First-principles data

With PBE+rVV10L, we obtain for a sheet of SnGeTe2 (remark: doubtful) an ionisation energy of 4.46 eV. With PBE+D4, we obtain for the (110) surface plane of chalcopyrite copper indium sulfide (I-42d, no. 122) (thickness t = 5.9 Å) a conduction band minimum below the vacuum level of 4.25 eV. In the lab, CuInS2 (chalcopyrite, I-42d) shows an electron affinity of 4.04 eV. Calculations on the (001) surface plane of TiGeO4 (P-42_1m, no. 113) (thickness t = 5.9 Å) with rigid-ion Morse (force field) yield a γ_surf of 1.66 J/m2. Calculations on the (0001) surface of corundum-type In2O3 (R-3c) (12.1 Å film) with MACE-MPA-0 (machine-learned potential) yield a γ_surf of 1.15 J/m2. With PBE0@PBE, we obtain for the (0001) surface of alpha-Al2O3 (R-3c) (4.4 Å film) a conduction band minimum below the vacuum level of 1.52 eV. Experimentally, Al2O3 (phase not stated) has an electron affinity of 1.92 eV. With LDA, we obtain for an isolated sheet of nickel dibromide (R-3m, no. 166) (layer count 2) an ionisation energy of 5.96 eV. Calculations on a neutral vacant Sn site in half-Heusler SnAuMg (24-atom supercell, referenced to the pure elements) with GGA-PBE yield an E_f of 1.59 eV. Calculations on Nb substituting for Ti in TiAl2 (I41/amd) (1 in 8) with TPSS yield a DOS within ~0.4 eV of E_F of 0.456 states/eV per atom. Calculations on the (010) surface plane of Si3GeC2 (Cc, no. 9) (thickness t = 5.0 Å) with GGA-PBE (remark: doubtful: it includes the strain energy of another functional's geometry) yield a γ_surf of 1.29 J/m2. With RPBE+D3, we obtain for the (010) surface of SnSiO4 (P21/c) (4.6 Å film) an ionisation energy of 7.73 eV. Calculations on Ru2CaBaO6 (Fm-3m, no. 225) with GGA-PBE yield a net magnetic moment μ of 0.37 μ_B/atom. Calculations on Ag6LiNaI8 (F-43m, no. 216) with HSE yield a calculated bandgap energy of 3.01 eV.